According to r²SCAN+D3(BJ)-ATM+SOC, the (100) facet of MgZr₂Sn in I4/mmm, tetragonal (8.6 Å film) has a work function of 3.82 eV.
According to DFT (r2SCAN), the (100) surface of BaPt2GeBi in P21/m (19.1 Å film) has a work function of 3.57 eV.
At the WC level, a (110) film of InGaBi2 (about 13 Å thick (on the ordered crystal's own axes), with Sb for the outermost Bi) shows a work function of 4.19 eV.
At the r²SCAN+SOC level, the (100) facet of TaRu₂Ge in I4/mmm, tetragonal (6.2 Å film) shows a work function of 4.51 eV.
At the DFT (r2SCAN) level, the (112̄0) facet of LaTiNi₂Ge₂ in P3̄m1, trigonal (6.1 Å film) shows a work function of 3.79 eV.
According to vdW-DF2, the (100) facet of Ta₂MoGa₂ in P4/mbm, tetragonal (13.4 Å film) has a work function of 4.77 eV.
According to r²SCAN+rVV10, the (001) surface of TiTa2Ge3Si3 in C2 (6.7 Å film) has a work function of 4.40 eV.
According to DFT (PBEsol), the (100) facet of B19 MoRh (8.8 Å film) has a work function of 4.77 eV.
According to SCAN+rVV10, a sheet of Au2SbF8 in C2/m (2 layers) has a work function of 8.09 eV.
According to hybrid DFT (HSE06), the (112̄0) facet of MoAlN₂ in P3m1, trigonal (4.5 Å film) has a work function of 3.26 eV.
At the optB88-vdW level, a substitutional As impurity at the Te site (As_Te) (site 3 of 3) in a sheet of HfZr₂Se₃Te₃ (1 in 9) shows a work function of 5.46 eV.
At the DFT (r2SCAN) level, the (010) facet of SrPt₂As₂ in P2₁/c, monoclinic (6.7 Å film) shows a work function of 3.93 eV.
According to hybrid DFT (HSE06), the (101̄0) facet of SrRuGe₃ in P6₃/mmc, hexagonal (10.6 Å film) has a work function of 3.64 eV.
According to DFT (PBEsol), the (110) facet of Pd₇Al₃ in C2/m, monoclinic (15.4 Å film) has a work function of 4.73 eV.
According to DFT (r2SCAN), the (100) facet of HfFeNiSi₂ in I4̄m2, tetragonal (3.7 Å film) has a work function of 4.33 eV.
At the r²SCAN+SOC level, the (112̄0) facet of AgCuAl₃ in P3̄m1, trigonal (8.4 Å film) shows a work function of 4.52 eV.